First-principles data

According to MACE-MPA-0+D3(BJ) (machine-learned potential), the neutral Ga(i) defect in indium gallium aluminum nitride InGa2Al3N6 (space group Pm, #6) (24-atom cell, from the pure elements) has a formation energy of 6.78 eV.